First-principles data

Calculations on the (10-11) facet of hexagonal LiMg2RuH7 (P63/mmc) (terminated by MgH3 (out of LiMgH3), with H (out of MgH2), Ru, MgH (out of MgH2) and LiMgH3 beneath, from the bulk band edges) with r²SCAN yield an ionization energy of 5.69 eV.
Calculations on the (100) facet of orthorhombic Ni2Si (Ni-terminated, with Ni and Si beneath) with r²SCAN yield an outer atoms move out from slab middle (Ni) of -0.18 Å.
With r2SCAN+rVV10, we obtain for the (010) facet of orthorhombic Rb2MnTe2 (Ibam) (Rb-terminated, with Te beneath, from the bulk band edges) an ionization energy of 3.67 eV.
With r2SCAN with HSE06 band edges, we obtain for a substitutional C impurity at the Si site in α-quartz SiO2 a transition level above valence band (+1/0) of 2.02 eV, a transition level below conduction band (+1/0) of 5.76 eV, a transition level above valence band (0/-2) of 7.24 eV and a transition level below conduction band (0/-2) of 0.54 eV.
Calculations on the (001) facet of tetragonal CaCo2As2 (I4/mmm) (Ca-terminated, with As beneath) with r²SCAN yield a work function of 2.29 eV.
Calculations on N on S's site in BiScS3 (P21/m) (site 2e at 0.52 0.25 0.36, in the growth that favours it most) with r2SCAN+rVV10 with HSE06 band edges yield a formation energy with Fermi level at valence band top (charge +3) of 3.34 eV, a formation energy with Fermi level at valence band top (charge +2) of 2.48 eV, a formation energy with Fermi level at valence band top (charge +1) of 2.46 eV and a formation energy with Fermi level at valence band top (charge -1) of 2.95 eV.
Calculations on the (100) facet of orthorhombic ordered GeTe0.5Se0.5 (Pmc21) (GeSe-terminated, with GeTe beneath, from the bulk band edges) with HSE06 yield an ionization energy of 4.75 eV.
With r2SCAN with HSE06 band edges, we obtain for the As vacancy in monoclinic Zn2As2O7 (C2/c) (8f site at (0.1, 0.0, 0.31), most favorable growth conditions for the defect) a formation energy with Fermi level at valence band top (charge -4) of 18.30 eV and a formation energy with Fermi level at valence band top (charge -5) of 22.61 eV.
Calculations on N on O's site in AgInW2O8 (P2/c) (site 4g at 0.38 0.12 0.9) with r2SCAN with HSE06 band edges yield an emission width at 300 K (electron capture at charge 0) of 0.47 eV.
With r2SCAN with HSE06 band edges, we obtain for a substitutional F impurity at the O site in monoclinic In(NO3)3 (Cc) (4a site (0.04, 0.33, 0.81), in equilibrium with the host's decomposition products) a formation energy with Fermi level in mid gap of 1.79 eV.
With r²SCAN, we obtain for the (111) facet of B20 PtAl (Pt-terminated, with 3 Al beneath and, on the other side, Al-terminated, with 3 Pt beneath) a mean surface energy of 2.05 J/m² and a mean tensile surface stress averaged over directions of 1.7 N/m.
With HSE06, we obtain for the (10-10) facet of trigonal ordered Mg0.5Zn0.5Se (P3m1) (ZnSe-terminated, with MgSe beneath, from the bulk band edges) an electron affinity of 4.08 eV.
With r²SCAN, we obtain for a random substitutional alloy of ScSi0.267Ge0.733 (Cmcm) an energy of formation of -0.88 eV/atom.
Calculations on a defect pair of a substitutional Al impurity at the Zn site and the Se vacancy in sphalerite ZnSe with HSE06 (remark: the host may rearrange around Al_Zn–v_Se(-1)) yield a binding energy (positive if they attract) (Fermi level at the conduction band's bottom) of 0.82 eV.
With r²SCAN, we obtain for the (0001) facet of trigonal Mg3Ta6O11 (P-3m1) (terminated by half a layer of Mg, with Mg and 3 O beneath, from the bulk band edges) an electron affinity of 2.78 eV.
With r²SCAN, we obtain for the (111) facet of monoclinic Cu2CdSiSeS3 (Cm) (Cu-terminated, with S beneath, from the bulk band edges) an ionization energy of 5.30 eV.